Calculated properties

* junction of two C11b-phase MoSi2(110) electrodes with interfacial F at an areal density of 7.1 atoms nm⁻², bottom-up layer sequence, 0° between close-packed rows: RPBE (remark: the same calculation in r2SCAN missed its lab check; an idealized interface; the parted faces rebuild; a lower structure may exist) work of separation for the easiest cleavage plane 1.52 J/m2
* bcc W(110)/H (12.3 atoms/nm²)/bcc W(110) interface, bottom-up layer sequence, 0° between close-packed rows: DFT-PBEsol (remark: the same calculation in r2SCAN missed its lab check; an idealized interface; a lower structure may exist) work of separation for the easiest cleavage plane 5.06 J/m2
* MnP-type NiSi(010) / 12.3 C atoms nm⁻² / MnP-type NiSi(010), bottom-up layer sequence, 0° between close-packed rows: RPBE (remark: the same calculation in r2SCAN missed its lab check; an idealized interface; the parted faces rebuild; a lower structure may exist) work of separation for the easiest cleavage plane 1.96 J/m2
* the (20-23) twin boundary in WC-type MoP: DFT-PBEsol (remark: not checked against measurements) work of separation, W_sep 4.01 J/m2
* the (301)[010] symmetric tilt grain boundary in rutile SnO2: DFT-PBEsol (remark: not checked against measurements) work of separation, W_sep 2.74 J/m2
* bcc Mo Σ25(534)[11-2] symmetrical tilt grain boundary: RPBE (remark: not checked against measurements) work of separation, W_sep 3.96 J/m2
* Σ9 (221)[1-10] symmetric tilt grain boundary in CsCl-type RuAl: RPBE (remark: not checked against measurements) work of separation, W_sep 3.46 J/m2
* Σ29 (730)[001] symmetric tilt grain boundary in bcc Ta: DFT-PBEsol (remark: not checked against measurements) work of separation, W_sep 3.98 J/m2
* the fcc Cu(111) / 7.5 S atoms per nm² / fcc Cu(111) junction, listed from the bottom up, close-packed rows parallel, the two leads twinned: DFT-PBEsol (remark: the same calculation in r2SCAN missed its lab check; an idealized interface; the parted faces rebuild; a lower structure may exist) work of separation for the easiest cleavage plane 1.36 J/m2
* Σ3 (112)[1-10] symmetric tilt grain boundary in fluorite NiSi2: DFT-PBEsol (remark: not checked against measurements) work of separation, W_sep 2.47 J/m2
* Σ11(113)[1-10] symmetric tilt GB in fcc Ag: RPBE (remark: not checked against measurements) work of separation, W_sep 1.18 J/m2
* the Σ3 (441)/(225)[1-10] asymmetric tilt grain boundary in fcc Ir: DFT-PBEsol (remark: not checked against measurements) work of separation, W_sep 5.57 J/m2
* asymmetric Σ3 [1-10] tilt boundary in NaCl-type MgO with (55-1) of one grain facing (117) of the other: DFT-r2SCAN (remark: not checked against measurements) work of separation, W_sep 1.97 J/m2
* Σ3 (441)/(225) asymmetric tilt grain boundary about [1-10] in NiAl (CsCl structure): DFT-PBEsol (remark: not checked against measurements; a lower structure may exist; the cut leaves faces that lie above the crystal's plain ones) work of separation, W_sep 3.83 J/m2
* the Σ9 (221)[1-10] symmetric tilt grain boundary in bcc Nb: RPBE (remark: not checked against measurements) work of separation, W_sep 3.12 J/m2
* hcp Ru(0001) / 7.3 C atoms per nm² / CsCl-type NiAl(110) junction, ordered bottom → top, 13:7 lateral supercell, strained ≤1.1%, close-packed directions in parallel: DFT-PBEsol (remark: the same calculation in r2SCAN missed its lab check; an idealized interface; the parted faces rebuild; a lower structure may exist) work of separation for the easiest cleavage plane 3.83 J/m2
* θ-CuAl2(110) homojunction with Al/Al2 terminations and an interfacial C coverage of 3.3 atoms nm⁻², bottom-up layer sequence, 0° between close-packed rows: DFT-PBEsol (remark: the same calculation in r2SCAN missed its lab check; an idealized interface) work of separation for the easiest cleavage plane 2.41 J/m2
* Σ67(972)[-111] symmetric tilt grain boundary of fcc Rh: DFT-PBEsol (remark: not checked against measurements) work of separation, W_sep 4.16 J/m2
* junction of two C11b-phase WSi2(110) electrodes with interfacial N at an areal density of 7.1 atoms nm⁻², bottom-up layer sequence, 0° between close-packed rows: DFT-r2SCAN (remark: this method missed its lab check; an idealized interface; a lower structure may exist) work of separation for the easiest cleavage plane 3.00 J/m2
* the (20-25)[1-210] symmetric tilt grain boundary in hcp Re: DFT-r2SCAN (remark: not checked against measurements; a lower structure may exist; the work of separation may be too high; may not be converged) work of separation, W_sep 5.86 J/m2
* Σ35 (513)[11-2] symmetric tilt grain boundary in fcc Au: RPBE (remark: not checked against measurements) work of separation, W_sep 1.03 J/m2
* rock-salt TaC Σ17 (410)[001] symmetric tilt grain boundary: DFT-r2SCAN (remark: not checked against measurements) work of separation, W_sep 1.99 J/m2
* Σ3 (111)[1-10] symmetric tilt grain boundary in rock-salt ZrN: RPBE (remark: not checked against measurements) work of separation, W_sep 4.73 J/m2
* Σ11 (113)[1-10] symmetric tilt grain boundary in CsCl-type IrAl: DFT-PBEsol (remark: not checked against measurements) work of separation, W_sep 3.96 J/m2
* Σ17 (410)[001] symmetric tilt grain boundary in L12 Al3Sc: RPBE (remark: not checked against measurements) work of separation, W_sep 1.87 J/m2
* (10-16) twin boundary in WC-type TaN: DFT-r2SCAN (remark: not checked against measurements) work of separation, W_sep 4.74 J/m2
* Σ67 (337)[1-10] symmetric tilt grain boundary in fluorite CoSi2: RPBE (remark: not checked against measurements; may include another fault beside the boundary; a lower structure may exist; may depend on the cell's size) work of separation, W_sep 2.52 J/m2
* the Σ17 (530)[001] symmetric tilt grain boundary in CsCl-type RhAl: DFT-PBEsol (remark: not checked against measurements) work of separation, W_sep 3.14 J/m2
* Σ3 [1-10] tilt ATGB in fcc Al with (331) and (5 5 11) terminating planes: DFT-r2SCAN (remark: not checked against measurements) work of separation, W_sep 1.93 J/m2
* (113) twin boundary of TiSi2 in its C54 structure, lattice parameters labelled so that a < b < c: RPBE (remark: not checked against measurements) work of separation, W_sep 2.44 J/m2
* Σ41 (540)[001] symmetric tilt grain boundary in rock-salt TiN: DFT-PBEsol (remark: not checked against measurements; a lower structure may exist) work of separation, W_sep 2.95 J/m2
* Σ77 (8-23)[11-2] symmetric tilt grain boundary in diamond-cubic Si: DFT-PBEsol (remark: not checked against measurements) work of separation, W_sep 2.19 J/m2